Simulation summary

With r²SCAN+rVV10, we obtain for the band of the bend of OH bonded to Hf and Ta (mixed with the Ta-O stretch of OH bonded to Ta; bend of OH bonded to Ta; the higher in wavenumber of 2 such; 2 modes per cell) at the reacting site after the step Ta-O-H* + HfCl4 → Ta-O-HfCl3* + HCl (earlier: TaCl5 binds at O-H and loses Cl as HCl, then H2O replaces the grafted group's Cl with OH, releasing HCl (four times)) on low-cristobalite SiO₂(101) (single-silanol coverage: 4.9 nm⁻²) (cell area 1.6 nm²) (remark: the product may have lower forms) a relative contribution of the named vibration to the band of 40 %.
Calculations on the band of the rock of NH2 bonded to Si (mixed with the motion of the slab's own bonds; Si-N stretch of NH2 bonded to Si; the lower in wavenumber of 2 such; 4 modes per cell) at the reacting site before the step N-H* + HfCl4 → N-HfCl3* + HCl on a-Si₃N₄ with NH₂ and NH surface densities of 4.3 and 4.3 nm⁻² (cell area 1.2 nm²) with r²SCAN+rVV10 (remark: one small patch, and a learned potential made the glass) yield a relative contribution of the named vibration to the band of 49 %.